[AMSET without the carriers' screening of phonons (r2SCAN's bands fitted to HSE06's, with spin-orbit coupling)] ordered Mg0.5Cd0.5Te (#115): POP share of the total electron scattering rate at 600 K (pure crystal) = 97 %, AMSET n-type PF_best/PF_worst at 600 K and the optimal doping for the best axis = 1.1, n-type PF_max at 600 K (AMSET, best axis) = 3.9 μW/(cm K²), electron conductivity σn at 600 K (10¹⁹ electrons/cm³, AMSET) = 133 S/cm, electron drift mobility μ computed using AMSET at a carrier density of 10¹⁹ cm⁻³ and 600 K = 83 cm²/(V s)
[r2SCAN, without spin-orbit coupling, over all directions] B20 RuGe: conduction-band effective mass = 2.00 m0
[DFT-r2SCAN] Fe3Pt4Cu (P4/mmm): shear modulus μ = 82 GPa, elastic modulus = 218 GPa
[a photodiode's simulation (drift-diffusion, with HSE06's gap and AMSET on r2SCAN's bands)] Sb2AsS2 (C2/m): bandwidth (BW) as a photodiode = 5.06 GHz, efficiency-bandwidth product = 5.06 GHz, saturation current density J_sat = 4521.9 A/cm², QE (λ = 405 nm) = 100 %
[DFT-r2SCAN] VCrB4 (#191): enthalpy of formation = -0.56 eV/atom
[DFT-HSE06] KBaGdWO6 (F-43m): computed min. direct gap = 3.91 eV, computed band gap including spin-orbit coupling = 3.85 eV
[DFT-r2SCAN] anatase-type ZrO2 (I41/amd), (101) surface: E_surf = 0.97 J/m² [measured: ZrO2 (monoclinic, P21/c): mean surface energy 2.9 J/m² (surface enthalpy, hydrated surface, averaged over facets, calorimetry on nanoparticles)]
[DFT-r2SCAN] HfNb5C4 (#12): density = 8.59 g cm⁻³, energy above the convex hull of competing phases = 70 meV per atom, E_coh per atom = 7.55 eV/atom, electronic density of states at the Fermi level N(EF) = 0.37 per eV per atom
[DFT-r2SCAN] La5Te7 (#12): V/N = 37.2 Å³ per atom
[r2SCAN with the coupling to phonons] Sc3Se4 (#65): γ (r2SCAN, with SOC correction if any) = 5.93 mJ/(mol K²)
[DFT-HSE06] cubic antiperovskite Sr3BiN: ω_max(Γ) in HSE06 without LO-TO splitting = 235 cm-1, absolute Raman efficiency of the dominant line above 50 cm⁻¹ at the HSE06 level = 0.0 10⁻⁹ per cm and steradian, HSE06 Raman efficiency summed over all non-longitudinal modes above 50 cm⁻¹ = 0.0 10⁻⁹ per cm and steradian
[G0W0@r2SCAN, before the exciton] Te4O9 (#148): computed QP gap Eg (G₀W₀, no e–h interaction) = 4.16 eV